Simulation summary

r2SCAN predicts that Ba3In2O5Se (space group P4/mmm) has a rms displacement at 298 K (Ba, c) of 0.112 Å, a rms displacement at 298 K (Ba, perpendicular to c) of 0.099 Å, a rms displacement at 298 K (In, c) of 0.085 Å, a rms displacement at 298 K (In, perpendicular to c) of 0.070 Å, a rms displacement at 298 K (O, c) of 0.150 Å and a rms displacement at 298 K (O, perpendicular to c) of 0.128 Å.
r2SCAN predicts that Ca2N2Pt (space group I4/mmm) has a rms displacement at 298 K (Ca, c) of 0.078 Å, a rms displacement at 298 K (Ca, perpendicular to c) of 0.080 Å, a rms displacement at 298 K (Pt, c) of 0.065 Å, a rms displacement at 298 K (Pt, perpendicular to c) of 0.081 Å, a rms displacement at 298 K (N, c) of 0.073 Å and a rms displacement at 298 K (N, perpendicular to c) of 0.090 Å.
r2SCAN predicts that Al2BeN4Si (space group I-42m) has a rms displacement at 298 K (N, c) of 0.056 Å and a rms displacement at 298 K (N, perpendicular to c) of 0.057 Å.
r2SCAN+U gives F5FeMg (space group P21/c) a rms displacement at 298 K (Mg, a) of 0.084 Å, a rms displacement at 298 K (Mg, b) of 0.084 Å, a rms displacement at 298 K (Mg, c) of 0.106 Å, a rms displacement at 298 K (Fe, a) of 0.075 Å, a rms displacement at 298 K (Fe, b) of 0.072 Å and a rms displacement at 298 K (Fe, c) of 0.076 Å.
r2SCAN predicts that EuZn2Ge2 (space group P4/nmm) has a rms displacement at 298 K (Eu, c) of 0.110 Å, a rms displacement at 298 K (Eu, perpendicular to c) of 0.094 Å, a rms displacement at 298 K (Zn, c) of 0.097 Å, a rms displacement at 298 K (Zn, perpendicular to c) of 0.112 Å, a rms displacement at 298 K (Ge, c) of 0.087 Å and a rms displacement at 298 K (Ge, perpendicular to c) of 0.101 Å.
r2SCAN gives magnesium tungstate (space group Pbcn) a rms displacement at 298 K (O, a) of 0.081 Å, a rms displacement at 298 K (O, b) of 0.079 Å and a rms displacement at 298 K (O, c) of 0.073 Å.
r2SCAN+rVV10 gives As2Cl6O2 (space group P21/c) a rms displacement at 298 K (Cl, a) of 0.189 Å, a rms displacement at 298 K (Cl, b) of 0.201 Å and a rms displacement at 298 K (Cl, c) of 0.198 Å.
r2SCAN+rVV10 predicts that AgAlCd2Se4 (space group I-42m) has a rms displacement at 298 K (Ag, c) of 0.194 Å, a rms displacement at 298 K (Ag, perpendicular to c) of 0.181 Å, a rms displacement at 298 K (Cd, c) of 0.149 Å, a rms displacement at 298 K (Cd, perpendicular to c) of 0.145 Å, a rms displacement at 298 K (Al, c) of 0.110 Å and a rms displacement at 298 K (Al, perpendicular to c) of 0.115 Å.
r2SCAN+rVV10 predicts that CFNSSn (space group Pnma) has a rms displacement at 298 K (Sn, a) of 0.147 Å, a rms displacement at 298 K (Sn, b) of 0.156 Å, a rms displacement at 298 K (Sn, c) of 0.166 Å, a rms displacement at 298 K (C, a) of 0.148 Å, a rms displacement at 298 K (C, b) of 0.160 Å and a rms displacement at 298 K (C, c) of 0.158 Å.
r2SCAN gives GeNa2O6Te (space group P-31c) a rms displacement at 298 K (Na, c) of 0.100 Å, a rms displacement at 298 K (Na, perpendicular to c) of 0.105 Å, a rms displacement at 298 K (Ge, c) of 0.074 Å, a rms displacement at 298 K (Ge, perpendicular to c) of 0.062 Å, a rms displacement at 298 K (Te, c) of 0.074 Å and a rms displacement at 298 K (Te, perpendicular to c) of 0.057 Å.
r2SCAN gives AsP3Si2Zn2 (space group C2) a rms displacement at 298 K (Zn, a) of 0.095 Å, a rms displacement at 298 K (Zn, b) of 0.094 Å, a rms displacement at 298 K (Zn, c) of 0.093 Å, a rms displacement at 298 K (Si, a) of 0.076 Å, a rms displacement at 298 K (Si, b) of 0.078 Å and a rms displacement at 298 K (Si, c) of 0.078 Å.
r2SCAN+rVV10 predicts that Be2(AsO4)(OH)·2H2O (space group P21/c) has a rms displacement at 298 K (As, a) of 0.093 Å, a rms displacement at 298 K (As, b) of 0.085 Å, a rms displacement at 298 K (As, c) of 0.087 Å, a rms displacement at 298 K (O, a) of 0.123 Å, a rms displacement at 298 K (O, b) of 0.119 Å and a rms displacement at 298 K (O, c) of 0.127 Å.
r2SCAN gives aluminum niobate (space group C2/m) a rms displacement at 298 K (O, a) of 0.083 Å, a rms displacement at 298 K (O, b) of 0.079 Å and a rms displacement at 298 K (O, c) of 0.076 Å.
r2SCAN+rVV10 predicts that YPSe2S2 (space group P-1) has a rms displacement at 298 K (Se, a) of 0.118 Å, a rms displacement at 298 K (Se, b) of 0.126 Å, a rms displacement at 298 K (Se, c) of 0.140 Å, a rms displacement at 298 K (S, a) of 0.119 Å, a rms displacement at 298 K (S, b) of 0.138 Å and a rms displacement at 298 K (S, c) of 0.135 Å.
r2SCAN gives HfV2Ga4 (space group I4/mmm) a rms displacement at 298 K (Hf, c) of 0.074 Å, a rms displacement at 298 K (Hf, perpendicular to c) of 0.069 Å, a rms displacement at 298 K (V, c) of 0.061 Å, a rms displacement at 298 K (V, perpendicular to c) of 0.063 Å, a rms displacement at 298 K (Ga, c) of 0.085 Å and a rms displacement at 298 K (Ga, perpendicular to c) of 0.068 Å.
r2SCAN gives Mg2Sc3CrS8 (space group R-3m) a rms displacement at 298 K (Mg, c) of 0.095 Å, a rms displacement at 298 K (Mg, perpendicular to c) of 0.101 Å, a rms displacement at 298 K (Sc, c) of 0.098 Å, a rms displacement at 298 K (Sc, perpendicular to c) of 0.094 Å, a rms displacement at 298 K (Cr, c) of 0.081 Å and a rms displacement at 298 K (Cr, perpendicular to c) of 0.086 Å.